{"formula": "scandium niobate (ScNbO4)", "sg": "C2/m, #12", "xc": "r2SCAN", "magnetic moment [μB per atom]": 0.0}
{"formula": "BCT-zinc(II) oxide", "xc": "r2SCAN+rVV10", "magnetic moment [μB per atom]": 0.0, "measured": "ZnO (P63mc): saturation moment per atom = 0.0045 μB (298 K, defect-induced, 480 nm sputtered oxygen-tuned film; thicker films diamagnetic, SQUID magnetometry)"}